Simulation summary

We ran r²SCAN+U on Li15W4O20 [#2] and found that its elastic shear modulus is 50 GPa and its Young's modulus of elasticity is 124 GPa.

When RhCdSn [#38] is calculated with r²SCAN, the elastic shear modulus is 45 GPa and the Young's modulus of elasticity is 119 GPa.

We ran r²SCAN+rVV10 on Li2MgSnSe4 [#10] and found that its elastic shear modulus is 32 GPa and its Young's modulus of elasticity is 78 GPa.

We ran r²SCAN on ordered Zr3Ge0.5Si0.5 [#81] and found that its elastic shear modulus is 57 GPa and its Young's modulus of elasticity is 146 GPa.

We ran r²SCAN on Ba2MnTiO6 [#160] and found that its elastic shear modulus is 72 GPa and its Young's modulus of elasticity is 183 GPa.

When SrCa5Ge2Se4S4 [#8] is calculated with r²SCAN+rVV10, the elastic shear modulus is 30 GPa and the Young's modulus of elasticity is 75 GPa.

We ran r²SCAN on Ti3N [#182] and found that its elastic shear modulus is 77 GPa and its Young's modulus of elasticity is 201 GPa.

We ran r²SCAN on Mg26O25 [Pmmm] and found that its elastic shear modulus is 48 GPa and its Young's modulus of elasticity is 116 GPa.